First-principles data

According to r²SCAN, antifluorite Mg2Pb (lattice parameters set to Mg2Sn values) has a calculated smallest direct gap of 0.787 eV.